romarchite (SnO), biaxially strained by -1.2% in the (001) plane; rev-vdW-DF2; frequency of the lowest Γ-point optical mode (negative values denote imaginary frequencies): 113.2 cm⁻¹
Bi2CrIrO6 (P4mm, #99); SevenNet-0 (machine-learned potential); frequency of the lowest Γ-point optical mode (negative values denote imaginary frequencies): -137.2 cm⁻¹